Computed values

With PET-OMat-S (machine-learned potential), we obtain for MgCuO₂ in No. 26 a Hill shear modulus of 29.16 GPa and a polycrystalline Young's modulus (Hill) of 81.08 GPa.
With PET-OMAD-S (machine-learned potential), we obtain for Ti₄MoAl₃ in No. 8 a Hill shear modulus of 57.71 GPa, a polycrystalline Young's modulus (Hill) of 149.4 GPa, a Poisson's ratio νH in the Hill approximation of 0.295, a polycrystalline longitudinal sound velocity of 6.397 km/s, a shear sound speed (polycrystalline) of 3.450 km/s and a Debye temperature from elastic constants of 457.2 K.
With MACE-MPA-0 (machine-learned potential), we obtain for GaAlBN₃ in No. 156 a Hill shear modulus of 57.17 GPa, a polycrystalline Young's modulus (Hill) of 156.5 GPa, an elastic constant C11 of 255.8 GPa, an elastic constant C12 of 216.6 GPa, an elastic constant C13 of 94.60 GPa and an elastic constant C33 of 471.0 GPa.
Calculations on half-Heusler ScNiBi in No. 216 with DFT (LDA) yield a Hill shear modulus of 65.09 GPa, a polycrystalline Young's modulus (Hill) of 165.1 GPa, an elastic constant C11 of 211.9 GPa, an elastic constant C12 of 72.38 GPa and an elastic constant C44 of 62.15 GPa.
With PET-OMAD-S (machine-learned potential), we obtain for GaN (gallium(III) nitride) in No. 194 a Hill shear modulus of 60.50 GPa, a polycrystalline Young's modulus (Hill) of 165.9 GPa, a relative energy vs. the wurtzite polymorph of 569.8 meV atom⁻¹ and a Poisson's ratio νH in the Hill approximation of 0.371. In the lab, GaN (P63mc) shows a Young's modulus of 308 GPa (single crystal). In the lab, GaN (wurtzite, P63mc) shows a shear modulus of 121 GPa (single crystal, indentation) and a Poisson's ratio of 0.23.
With PET-OMAD-S (machine-learned potential), we obtain for Ge3STe2 in I4/mmm a Hill shear modulus of 34.02 GPa, a polycrystalline Young's modulus (Hill) of 84.45 GPa, an elastic constant C11 of 94.04 GPa, an elastic constant C12 of 58.01 GPa, an elastic constant C13 of 6.82 GPa and an elastic constant C33 of 158.3 GPa.
With PET-OMat-S (machine-learned potential), we obtain for Y₂InAlN₄ in No. 156 a Hill shear modulus of 33.76 GPa, a polycrystalline Young's modulus (Hill) of 92.39 GPa, an elastic constant C11 of 166.7 GPa, an elastic constant C12 of 95.74 GPa, an elastic constant C13 of 91.63 GPa and an elastic constant C33 of 162.8 GPa.
With PET-OMat-S (machine-learned potential), we obtain for NbMo in No. 221 a Hill shear modulus of 55.77 GPa, a polycrystalline Young's modulus (Hill) of 153.8 GPa, a Poisson's ratio νH in the Hill approximation of 0.379, a polycrystalline longitudinal sound velocity of 5.551 km/s, a shear sound speed (polycrystalline) of 2.454 km/s and a Debye temperature from elastic constants of 321.1 K. Experiment gives Nb0.5Mo0.5 (alloy, bcc, Im-3m) a Debye temperature of 380 K (calorimetric).
Calculations on HfSi₂O₆ in No. 5 with AM05 yield a Hill shear modulus of 14.29 GPa and a polycrystalline Young's modulus (Hill) of 35.20 GPa.
Calculations on GaAlSb₂ in No. 8 with PET-MAD-S 1.6 (machine-learned potential) yield a Hill shear modulus of 29.28 GPa, a polycrystalline Young's modulus (Hill) of 73.62 GPa, a Poisson's ratio νH in the Hill approximation of 0.257, a Vickers hardness predicted by an empirical model of 4.421 GPa, a polycrystalline longitudinal sound velocity of 4.306 km/s and a shear sound speed (polycrystalline) of 2.461 km/s. Measurements on Al0.5Ga0.5Sb (alloy, F-43m) find a Knoop hardness of 335 kgf/mm² (polycrystal).
With PET-OMAD-S+D3(BJ) (machine-learned potential), we obtain for CdBrI in No. 115 a Hill shear modulus of 6.93 GPa, a polycrystalline Young's modulus (Hill) of 18.55 GPa, an elastic constant C11 of 36.69 GPa, an elastic constant C12 of 10.24 GPa, an elastic constant C13 of 16.35 GPa and an elastic constant C33 of 19.29 GPa.
With rigid-ion Morse (force field), we obtain for BaCaZr₂O₆ in No. 225 a Hill shear modulus of 102.1 GPa, a polycrystalline Young's modulus (Hill) of 258.2 GPa, an elastic constant C11 of 400.2 GPa, an elastic constant C12 of 73.92 GPa, an elastic constant C44 of 73.91 GPa and a Poisson's ratio νH in the Hill approximation of 0.264.
With MACE-MPA-0 (machine-learned potential), we obtain for FeCoSn₂ in No. 191 a Hill shear modulus of 63.96 GPa, a polycrystalline Young's modulus (Hill) of 163.3 GPa, an elastic constant C11 of 215.4 GPa, an elastic constant C12 of 101.3 GPa, an elastic constant C13 of 55.16 GPa and an elastic constant C33 of 243.1 GPa.
Calculations on BiIn₂GaO₆ in No. 146 with MACE-MPA-0 (machine-learned potential) yield a Hill shear modulus of 50.70 GPa, a polycrystalline Young's modulus (Hill) of 136.0 GPa, an elastic constant C11 of 237.5 GPa, an elastic constant C12 of 127.8 GPa, an elastic constant C13 of 100.2 GPa and an elastic constant C33 of 176.4 GPa.
With bond-order (force field), we obtain for cinnabar-type cadmium telluride in No. 152 a Hill shear modulus of 13.33 GPa, a polycrystalline Young's modulus (Hill) of 35.54 GPa, a relative energy vs. the wurtzite polymorph of 225.3 meV atom⁻¹, a Poisson's ratio νH in the Hill approximation of 0.333, a polycrystalline longitudinal sound velocity of 2.844 km/s and a shear sound speed (polycrystalline) of 1.424 km/s. As measured, CdTe (F-43m) has a shear modulus of 14.2 GPa, a Young's modulus of 38.1 GPa (literature aggregate value) and a Poisson's ratio of 0.4. As measured, CdTe (zincblende, F-43m) has a longitudinal speed of sound of 3.4 km/s (300 K) and a transverse speed of sound of 1.7 km/s (300 K).
Calculations on Au3In2Sn in C2/m with PET-OMat-S (machine-learned potential) yield a Hill shear modulus of 8.78 GPa, a polycrystalline Young's modulus (Hill) of 24.76 GPa, a Poisson's ratio νH in the Hill approximation of 0.410, a polycrystalline longitudinal sound velocity of 2.242 km/s, a shear sound speed (polycrystalline) of 0.876 km/s and a Debye temperature from elastic constants of 104.4 K.